## monoclinic lead zinc oxide PbZnO2(0 1 0) surface (P2_1/m, No. 11), d_slab = 5.5 Å
DFT (PBEsol) results
electron affinity: 2.7 eV

## orthorhombic tridymite (silica) (C222_1, No. 20), (1 1 0) surface, d_slab = 13.1 Å
DFT (PBEsol) results
electron affinity: 4.8 eV
experiment: SiO2 (amorphous): electron affinity 0.9 eV (298 K)

## rhombohedral SnSb2Te4 (R-3m, No. 166), 2D sheet, 1L
DFT-LDA results
remark: doubtful: it includes the strain energy of another functional's geometry
E_f: -0.1 eV atom⁻¹

## CaCu5-type LaCu5 (P6/mmm), Y substituting for La, 1 in 6
DFT (PBE) results
DOS within ~0.4 eV of E_F: 0.591 states/eV per atom

## monoclinic hafnium tantalum niobium nitride HfTaNb4N6 (Pm, No. 6)
r2SCAN meta-GGA results
unit-cell parameter a: 2.995 angstrom
unit cell dimension b: 5.565 angstrom
c: 7.914 angstrom

## trigonal SiGe (P3m1, No. 156), V_Ge^0 defect, 36-atom supercell, Si-rich conditions
r2SCAN meta-GGA results
remark: doubtful: it includes the strain energy of another functional's geometry
defect formation enthalpy ΔH_f: 3.4 eV

## chalcopyrite zinc silicon phosphide
DFT (PBE) results
max. Γ phonon freq. (computed cell): 469.9 cm-1

## MnP-type platinum silicide, Ga_Si defect, 25% Ga-doped
optB88-vdW results
DOS within ~0.4 eV of E_F: 0.215 states/eV per atom

## hexagonal molybdenum hafnium sulfide MoHfS4 (P-6m2, No. 187)
DFT (PBEsol) results
DOS within ~0.4 eV of E_F: 0.160 states/eV per atom

## trigonal GeSi2(11-20) surface (P3m1, No. 156), d_slab = 7.8 Å, hydrogen termination
DFT-LDA results
remark: doubtful: it includes the strain energy of another functional's geometry
surface energy referenced to the bulk and molecular H2: 0.150 J/m²

## rhombohedral gallium aluminum oxide GaAlO3 (R32, No. 155), Ga_Al^0 defect, pure-element reservoirs, 40-atom supercell
PBE+D3 results
remark: doubtful: it includes the strain energy of another functional's geometry
defect formation enthalpy ΔH_f: 3.0 eV

## trigonal SnSiC2 (P3m1, No. 156), V_C^0 defect (next to 4 Si), pure-element reservoirs, 32-atom supercell
r2SCAN meta-GGA results
remark: doubtful: it includes the strain energy of another functional's geometry
defect formation enthalpy ΔH_f: 3.4 eV

## monoclinic titanium palladium silicide TiPdSi2 (P2_1/m, No. 11)
PET-OMat-S (machine-learned potential) results
lowest ω_opt(Γ) (< 0 if imaginary): 81.98 cm-1

## rhombohedral tantalum cobalt nickel silicide Ta2CoNiSi2 (R3m, No. 160), V_Co^0 defect, 24-atom simulation cell
DFT (PBEsol) results
average nearest-neighbor outward relaxation at the defect site: -0.135 angstrom
largest atomic shift in the host crystal: 0.412 angstrom

## trigonal barium cadmium phosphide BaCd2P2(11-20) surface (P-3m1, No. 164), d_slab = 8.9 Å
DFT (PBEsol) results
ionization energy: 3.9 eV

## triclinic Zr4Ca4S11O (P1, No. 1)
DFT (PBE) results
E_f: -1.9 eV atom⁻¹